First-principles data

Ba2InO3Br [P4/nmm, #129], (100) slab, 8.5 Å film / PET-OMat-S+D3(BJ) (machine-learned potential) / E_surf: 0.8 J/m^2
ScRu2RhGa4 [R-3m, #166] / r2SCAN / density of states within about 0.4 eV of the Fermi energy: 0.334 states/eV per atom
Sc3Ru2Ga [P4/mmm, #123] / PET-OMAD-S (machine-learned potential) / V/N: 17 Å³ per atom
RuNi4Al5 [P4/m, #83], (110) slab, 13.6 Å film / LDA / density of states within about 0.2 eV of the Fermi energy: 0.450 states/eV per atom
Hf2NbVN4 [Cm], (010) surface, 7.8 Å film / HSE06 / theoretical VBM–CBM gap: 0.0 eV
MgPt6Al [P4/mmm, #123], Mg_Pt^× center (next to 4 Al and 8 Pt), 32-atom cell / r2SCAN / density of states within about 0.4 eV of the Fermi energy: 0.605 states/eV per atom
HfPtPd2 [P4/mmm, #123], Hf_Pt^× center, 32-atom cell, from the pure elements / r2SCAN / ΔEf: 2.9 eV
CaPd2Sn [Pna21, #33] / HSE06 / density of states within about 0.4 eV of the Fermi energy: 0.378 states/eV per atom